First-principles data

[r2SCAN+rVV10] β-Si3N4(0001) with 6.0 NH2 and 6.0 NH per nm², reaction Si-N-H* + Ti(NMe2)4 → Si-N-Ti(NMe2)3* + HNMe2 (next cycle's ligand exchange; following N-H* + SiCl4 → N-SiCl3* + HCl and then N-SiCl3* + NH3 → N-SiCl2(NH2)* + HCl and then N-SiCl2(NH2)* + NH3 → N-SiCl(NH2)2* + HCl and then N-SiCl(NH2)2* + NH3 → N-Si(NH2)3* + HCl; the grafted Si is bonded to one NH of the surface), 1.50 nm² cell (remark: this method missed its lab check on barriers; includes a rearrangement after desorption): maximum rise in energy from any state to a later one on the full reaction and desorption profile = 0.65 eV
[HSE06-D3(BJ)//r2SCAN+rVV10 with a ωB97M-V cluster correction] α-cristobalite SiO2(101) with 4.9 Si-CH3 per nm², etch step (*O)3Si(CH3) + HF(g) + HF(g) → (*O)2SiF(CH3) + *OH + HF(g) (HF breaking the Si-O back bond, with a second HF as the proton's relay), 1.63 nm² cell (remark: r2SCAN+rVV10 missed its lab check on barriers; a better way to the gas may need less; a higher saddle may lie on the way; the saddle covers only a later part of the step): largest forward energy span between any two states of the reaction profile, including desorption = 1.42 eV
[r2SCAN+rVV10] F-terminated wurtzite ZnO(10-10) with 11.9 F/nm², ligand transfer F* + AlCl(CH3)2 → Cl* + AlF(CH3)2, which hands Cl to a top Zn atom (originally bonded to 4 F and 1 O; already with 1 Cl in place of as many F), 1.34 nm² surface cell (remark: this method missed its lab check on barriers; a higher saddle may lie on the way; a lower path may exist; a more strongly bound state lies off this path; the surface is metastable, as it has a lower form): effective activation energy Ea,eff (largest uphill climb from any state to a later one, desorption included) = 1.76 eV
[RPBE//r2SCAN+rVV10] non-crystalline AlF3, ligand transfer F* + Zn(C2H5)2 → C2H5* + ZnF(C2H5), which hands C2H5 to a top Al atom (originally bonded to 5 F), 1.39 nm² surface cell (remark: r2SCAN+rVV10 missed its lab check on barriers; a lower path may exist; a more strongly bound state lies off this path; one site of one small amorphous model; the barrier may be largely the molecule's release from another site; the saddle may be that of another motion): effective activation energy Ea,eff (largest uphill climb from any state to a later one, desorption included) = 0.88 eV
[rev-vdW-DF2] inward hopping of P at the Si termination of CoSi2(111), 2.0 P atoms per nm², from the lowest-energy adsorption site to the lowest-energy subsurface site at depth ≤ 2.58 Å (remark: not checked against measurements; the thin clean slab is slightly more stable with its upper planes slid; the saddle leads to a state with a displaced host atom): effective barrier for the overall process, ZPE not included = 3.20 eV, change in the energy barrier on including zero-point energy = 0 eV
[r2SCAN+rVV10] fluorinated α-Al2O3(0001) with 10.2 F/nm², ligand transfer F* + GaCl3 → Cl* + GaFCl2, which hands Cl to a top Al atom (originally bonded to 2 O and 2 F), 1.37 nm² surface cell (remark: this method missed its lab check on barriers; a higher saddle may lie on the way; a more strongly bound state lies off this path; the starting site has a lower form): effective activation energy Ea,eff (largest uphill climb from any state to a later one, desorption included) = 1.71 eV
[rev-vdW-DF2//r2SCAN+rVV10] bare W(110), reaction F* + SiMe3* → SiMe3F (ligand's removal by a reducing agent's fragment; following SiMe3F → SiMe3* + F*; the grafted Si is bonded to three W of the surface), 1.13 nm² cell (remark: not checked against measurements; a higher saddle may lie on the way; other bonds change too): maximum uphill energy along the full pathway through desorption, from any state to any later one = 1.05 eV
[rev-vdW-DF2] inward B diffusion step at the RhAl(110) surface terminated by Al and Rh, 1.3 B atoms per nm², from the lowest-energy adsorption site to the lowest-energy subsurface site at depth ≤ 2.15 Å (remark: not checked against measurements; run without spin, though it may be magnetic): effective barrier for the overall process, ZPE not included = 0.92 eV, change in the energy barrier on including zero-point energy = 0 eV, frequency prefactor evaluated at 300 °C = 4.8e+12 s⁻¹
[r2SCAN+rVV10 on rescaled rev-vdW-DF2 geometries] inward N diffusion step at the NiAl(110) surface terminated by Al and Ni, 4 N adatoms per cell (5.7 per nm²), the least tightly bound one going from its lowest-energy absorbed state up to 2.15 Å deep to the lowest-energy one 2.15–4.3 Å deep, the rest staying on the surface (remark: not checked against measurements): effective barrier for the overall process, ZPE not included = 0.08 eV
[r2SCAN+rVV10] RuAl(110) with 1.0 Cl per nm² on its terrace, etch step *RuCl + *Cl → RuCl2(g) (the Ru is an adatom, and takes Cl from the terrace), 1.00 nm² surface cell (remark: not checked against measurements; a higher saddle may lie on the way; a lower path may exist; its electronic state is in doubt; r2SCAN+rVV10's magnetism here may be an artefact; the open-shell product is less sure): effective activation energy Ea,eff (largest uphill climb from any state to a later one, desorption included) = 4.82 eV
[RPBE on rescaled rev-vdW-DF2 geometries] inward diffusion of F at the Rh(100) surface, the most weakly bound atom of an adsorbed layer of 10.4 F atoms/nm² (6 per cell), with the others left on the surface, from its most stable site on the surface to that up to 2.15 Å deep (remark: not checked against measurements; the saddle leads to a state with another adatom moved): effective barrier for the overall process, ZPE not included = 2.53 eV
[RPBE on rescaled rev-vdW-DF2 geometries] inward diffusion of N at hexagonal MoSi2(10-11) terminated by Si, 4 N adatoms per cell (5.6 per nm²), the least tightly bound one going from its lowest-energy absorbed state up to 2.15 Å deep to the lowest-energy one 2.15–4.3 Å deep, the rest staying on the surface (remark: not checked against measurements; the layer reconstructs the surface, and other reconstructions may be lower; metastable, as a structure with another adatom moved lies lower; a lower route may have been missed): effective barrier for the overall process, ZPE not included = 2.22 eV
[HSE06-D3(BJ)//r2SCAN+rVV10 with a CCSD(T) cluster correction] hydrogen-covered germanium (001) 2×1 surface, reaction SiH3(g) + H* → SiH4(g) (abstraction by a radical) at a surface Sn atom next to Ge, 2.56 nm² surface cell (remark: r2SCAN+rVV10 missed its lab check on barriers; no saddle was found): maximum uphill energy along the full pathway through desorption, from any state to any later one = 0.28 eV
[rev-vdW-DF2//r2SCAN+rVV10] LaF3(0001), ligand transfer F* + HBr → Br* + HF, which hands Br to a top La atom (originally bonded to 9 F), 1.33 nm² cell (remark: r2SCAN+rVV10 missed its lab check on barriers; a lower path may exist; a more strongly bound state lies off this path): effective activation energy Ea,eff (largest uphill climb from any state to a later one, desorption included) = 0.47 eV
[BEEF-vdW on rescaled rev-vdW-DF2 geometries] out-diffusion of O at the δ-Ni2Si(100) surface terminated by Ni, lattice parameters ordered b < a < c, 1.9 atoms nm⁻² O, O moving from its lowest-energy site at 0–2.15 Å depth up to its lowest-energy site on the surface (remark: not checked against measurements; a whole plane shifted sideways, so it may depend on the slab's size): effective barrier for the overall process, ZPE not included = 0.24 eV
[rev-vdW-DF2//r2SCAN+rVV10] clean (-111) facet of m-HfO2, etch step *OH + *OH → *O + H2O(g) (H2O forming from OH and a neighbouring OH; once the site has reacted with 2 HF), 1.31 nm² surface cell (remark: not checked against measurements; a better way to the gas may need less; a higher saddle may lie on the way; other bonds change too; the initial surface may have a lower form; the reference surface relaxed to a lower form; the saddle covers only a later part of the step): effective activation energy Ea,eff (largest uphill climb from any state to a later one, desorption included) = 2.82 eV